Computed values

A neutral V_La center (9-fold site) in W2La3N6 (space group I4/mmm) (33-atom simulation cell, with respect to the elemental phases) was studied in DFT-HSE06 (remark: doubtful: it includes the strain energy of another functional's geometry), where its formation energy equals 3.4 eV.
Within r²SCAN+D3(BJ)+SOC, a neutral As-on-P antisite (site 5 of 6) in Nb4AsP3 (space group Cm) (32-atom cell, from the pure elements) (remark: doubtful: it includes the strain energy of another functional's geometry) is found to have a formation energy of 0.6 eV.
the Au4Ti(100) surface (space group I4/m) (thickness t = 12.9 Å) was studied in DFT-r2SCAN, where its mean distance to the nearest neighbour equals 2.771 Å, its distance between the film's outermost nuclei equals 12.11 Å and its shortest distance between two atoms equals 2.724 Å.
Within DFT-HSE06, the ordered Ga0.5Al0.5As0.5Sb0.5(010) surface (space group Pmm2) (thickness t = 6.3 Å) is found to have a computed band gap of 0.5 eV.
Pt2Te3 (space group R-3c) was studied in DFT-r2SCAN, where its density of states within about 0.4 eV of the Fermi level equals 0.464 states/eV per atom.
Within GW (G0W0@HSE06), a sheet of ZnPbSe2 (space group P63mc) (number of layers: 1) is found to have a computed smallest direct gap of 1.605 eV.
Within r²SCAN+D3(BJ), P substituting for Se (site 3 of 4) in W3MoS2Se4Te2 (space group P3m1) (1 in 12) is found to have a substitution energy of 1.1 eV.
Within WC, AgYSi (space group Pnma) is found to have a density of states within about 0.4 eV of the Fermi level of 0.261 states/eV per atom.
Within r²SCAN+SOC, a neutral Si_Pt center in GaPt4Si (space group P4/mmm) (24-atom simulation cell, with respect to the elemental phases) (remark: doubtful: it includes the strain energy of another functional's geometry) is found to have a formation energy of 2.3 eV.
Within HSE06+D3, a sheet of NiO2 (space group P63mc) (number of layers: 1) (remark: doubtful: two programs disagree under rVV10) is found to have a hole mass (harmonic mean over directions) of 1.575 m_e.
Ag3Au (space group Cmcm) was studied in DFT-PBEsol, where its formation energy equals 0.0 eV per atom.
Within DFT-HSE06, the (10-10) surface of Ba3Se2Po (space group P-3m1) (12.3 Å film) is found to have a mean distance to the nearest neighbour of 3.150 Å, a distance between the film's outermost nuclei of 10.55 Å and a shortest distance between two atoms of 3.032 Å.
the Ni3Pd(110) surface (space group P4/mmm) (thickness t = 7.3 Å) was studied in mBEEF, where its work function equals 4.8 eV.
the Ru6V5Si(010) surface (space group Cmmm) (thickness t = 12.7 Å) was studied in DFT-PBEsol, where its density of states within about 0.2 eV of the Fermi level equals 1.038 states/eV per atom.
The (11-20) surface of BaIrNiZn (space group R3m) (6.4 Å film) was studied in DFT-r2SCAN (remark: doubtful: the cells may differ in a second way, such as a distortion that only some of them made, so their differences needn't come from the stated change), where its mean distance to the nearest neighbour equals 2.530 Å, its distance between the film's outermost nuclei equals 5.070 Å and its shortest distance between two atoms equals 2.354 Å.
Within DFT-r2SCAN, Al5Ni3Ru2 (space group Cmmm) is found to have a volume of 12 Å³ per atom.
the AlMo(100) surface (space group P4/nmm) (thickness t = 4.8 Å) was studied in vdW-DF-cx, where its work function equals 4.2 eV.
Within DFT-PBEsol, the NaBC(11-20) surface (space group P63/mmc) (thickness t = 8.4 Å) is found to have a surface energy of 1.5 J/m².
When CsH (Fm-3m) is measured, the band gap is 4.4 eV (at zero pressure). Within SCAN+rVV10, the (10-10) surface of CsH (space group P63/mmc) (18.6 Å film) (remark: doubtful) is found to have a computed band gap of 2.0 eV.
Within DFT-HSE06, the (110) surface of Rb2CdZn2O4 (space group C2/m) (13.1 Å film) (remark: doubtful: the cells may differ in a second way, such as a distortion that only some of them made, so their differences needn't come from the stated change) is found to have a computed band gap of 2.9 eV.
A neutral La interstitial in La2Ag4ZnAl3 (space group C222) (30-atom cell, from the pure elements) was studied in DFT-r2SCAN, where its formation energy equals 2.7 eV.
The (10-10) surface of Y3PtPd2In3 (space group P-62m) (19.7 Å film) was studied in DFT-PBEsol, where its surface energy equals 1.4 J/m².
Within SOGGA, the RhRu5(010) surface (space group Cm) (thickness t = 8.1 Å) is found to have a work function of 4.5 eV.
Within HSEsol, the NaO(010) surface (space group Immm) (thickness t = 12.1 Å) is found to have a computed smallest direct gap of 3.001 eV.
A Sb_Te center (site 2 of 2) in Pt3SSe3Te2 (space group Cm) (1 out of 12) was studied in rev-vdW-DF2 (remark: doubtful: it includes the strain energy of another functional's geometry), where its substitution energy equals 0.0 eV.
Within DFT-PBEsol, the (110) surface of Sr4Mg3Zn2 (space group C2/m) (4.3 Å film) (remark: doubtful) is found to have a density of states within about 0.2 eV of the Fermi level of 0.984 states/eV per atom.
TiHfAs (space group I4/mmm) was studied in LDA (VWN), where its density of states within about 0.4 eV of the Fermi level equals 0.570 states/eV per atom.
A neutral Ge interstitial in Zr5TaGe4 (space group P4/m) (30-atom cell, from the pure elements) was studied in PET-MAD-S 1.6 (machine-learned potential), where its formation energy equals 0.4 eV.
the Sn4Ir4In2Ca(001) surface (space group I-42m) (thickness t = 14.5 Å) was studied in MGGAC, where its work function equals 5.0 eV.
A neutral Ru-on-Ga antisite in RuPtGa2 (space group P4/mmm) (32-atom cell, from the pure elements) was studied in DFT-PBEsol, where its formation energy equals 2.4 eV.
Within DFT-PBEsol, Sn substituting for Si (site 3 of 6) in GeSi3 (space group P3m1) (1 in 24) is found to have a substitution energy of 0.5 eV.
Pd12PtCuTa2 (space group I4/mmm) was studied in DFT-PBEsol, where its formation energy equals -0.3 eV per atom.